DFT results

At the r²SCAN level, NbMnPd₆ in P4/mmm, #123 shows a G of 83 GPa and a Young's modulus (Y) of 215 GPa.

According to r²SCAN+rVV10, KTlCl₄ in I4₁/a, #88 has a total magnetic moment per atom of 0.00 μB/atom.

At the HSE level, Mg₃AsN in I4/mcm, #140 shows a total magnetic moment per atom of 0.00 μB/atom.

According to Boltzmann equation in r²SCAN, with Au's mass set to 63.5, AuScO₂ in P6₃/mmc, #194 (temperature: 300, mass of: Au, mass: 63.5) has a directionally averaged κ_L at 300 K from the r2SCAN phonon BTE with one element's mass altered of 22.61 W/m·K, a r2SCAN Boltzmann-transport lattice thermal conductivity κ_l along the best-conducting direction at 300 K after mass substitution on one element of 33.16 W/m·K, a smallest principal component of the lattice thermal conductivity tensor at 300 K from the Boltzmann transport equation with r²SCAN and a modified mass for one element of 17.33 W/m·K, a lattice thermal conductivity anisotropy κ_max/κ_min at 300 K with one element's mass changed (BTE, r2SCAN) of 1.91, a κ_lat (avg., isotopically pure, 300 K, r2SCAN-BTE, mass of one element modified) of 22.62 W/m·K and an average phonon linewidth-to-frequency ratio at 300 K from the r2SCAN Boltzmann transport equation with the mass of one element modified of 1.45 %.

At the r²SCAN level, Rb₂Ce₂S₅ in Cmce, #64 shows a 1/α at 30.4 nm (TDDFT) of 51.0 nm, a 1/α at 58.4 nm (TDDFT) of 10.6 nm, a R(30.4 nm) from TDDFT of 0.72 % and a R(58.4 nm) from TDDFT of 6.9 %.

At the r²SCAN with the gap of HSE06, with independent particles level, Sr₃LuIrO₆ in R3̄c, #167 shows an extinction coefficient κ of the film at a wavelength of 248 nm of 0.29 and a refractive index n of the film at 248 nm of 2.24.

At the HSE level, Mg₂ScSbO₆ in R3, #146 shows an aa component of the lattice thermal conductivity tensor at 300 K (phonon Boltzmann equation, DFT-HSE06) of 11.60 W/m·K, a bb component of the lattice thermal conductivity tensor at 300 K (BTE with HSE06 force constants) of 11.60 W/m·K, a lattice part of the thermal conductivity parallel to c at 300 K (Boltzmann transport theory, HSE06 hybrid DFT) of 11.43 W/m·K, a phonon mean-free-path at a normalised accumulated thermal conductivity of 0.5 at 300 K (Peierls–Boltzmann equation, HSE06) of 53.3 nm, an average lattice thermal conductivity without isotope scattering at 300 K from the Boltzmann transport equation using HSE06 of 11.64 W/m·K and a four-phonon scattering fraction for heat-carrying phonons at 300 K (BTE, HSE06) of 3.0 %.

According to r²SCAN+rVV10, the KBaCu₂Te₄(107) surface in I4mm, #107 has a surface energy of 0.46 J/m2.